DFT results

Formula  Space group  Case  Method  Remark  Result
ordered Hf0.5Zr0.5O2  Pc  scandium–vacancy defect pair (Sc_{Hf}–Va_{O}), O site, CN = 2 Hf + 1 Zr, ⟨d⟩ = 2.11 Å, M = 0 μB (q = +1) and 1 μB (q = 0)  r2SCAN  -  offset ΔQ of the potential energy curve minima for charge states +1 and 0 2.77 amu^½ Å; ΔR_max between charge states +1 and 0 0.20 Å
deprotonation of [Fe(C6H4O2)(H2O)4] in water to give [Fe(C6H4O2)(OH)(H2O)2]⁻, H2O and H⁺  -  ligand, in any protonation state: catecholate  PBE0-D3(BJ)/SMD//B3LYP-D4 with 12 explicit outer waters  the same calculation in ωB97M-V/SMD missed its lab check; the method's mean absolute error on like measurements is 2.2 log units  pKa (25 °C) 8.3
Si(100)-(2×1), with one NH2 and one H on each dimer, and every NH2 on the same side of the row  -  reaction N-H* + Si2Cl6 → N-Si(SiCl3)Cl2* + HCl (first ligand exchange; SiCl3 = trichlorosilyl), 1.18 nm² cell  rev-vdW-DF2//r²SCAN+rVV10  r2SCAN+rVV10 missed its lab check on barriers  ΔETS (vs. separated reactants) -0.37 eV; reverse barrier from the adsorbed products 0.73 eV
Ru replacing Ni at the coincidence-site interface joining the (110) face of NiAl to the (110) face of body-centred cubic Ta  -  interfacial solute density of one atom per 0.70 nm², 2:3 surface cells in coincidence at 0°, tantalum layer strained by 0.1% and 0.1%  PBEsol  not checked against measurements; an idealized interface, with no sites tried inside the Ta  energy change on moving the solute from a substitutional site in bulk NiAl to the most stable segregation site -0.18 eV
Ge on Si's site near the interface of amorphous SiO2 on amorphous InGaZnO4  -  5.7 Å into the amorphous SiO2 from interface 2, at a site bonded to 4 O, Fermi level at the VBM of amorphous InGaZnO4, against Ge and Si  HSE06  one site in one model; not checked against measurements  defect formation energy in charge state 0 3.86 eV
polar orthorhombic HfO2  Pca2_1  substitutional strontium impurity at the hafnium site (Sr_{Hf}), charge -1, spin 1/2, about C1 symmetry, nucleus: O with 1 O at 2.07 Å and 4 Hf at 2.18 to 2.32 Å, 2.07 Å from the atom with the most spin  r²SCAN on HSE06 geometries  this charge is never the stable one; the electron may be partly the host's own  quadrupolar coupling constant χ of oxygen-17 -5.31 MHz; N↑ − N↓ in the atom's Voronoi cell 0.350 electrons
Cu2O  Pn-3m  Na on Cu's site next to a vacancy of Cu, charge -1  r2SCAN  such values missed their lab check  O 1s binding-energy shift from the defect-free crystal in the initial-state approximation (average of 2 atoms 2.2 Å from the defect center) -1.37 eV; O 1s binding-energy shift from the defect-free crystal in the initial-state approximation (average of 2 atoms 2.3 Å from the defect center) -1.37 eV
NbB2  P6/mmm  molybdenum diffusing by the vacancy mechanism, Nb-site substitutional–vacancy pair, vacancy also on the Nb site  r2SCAN  not checked against measurements; the ideal crystal is unstable in this method; activation energies built on it missed their lab check  migration energy in the (001) plane 5.55 eV; upper bound on the migration barrier for three-dimensional diffusion 8.23 eV; highest transition-state energy among the impurity hops, referenced to the ground-state impurity–vacancy complex 4.94 eV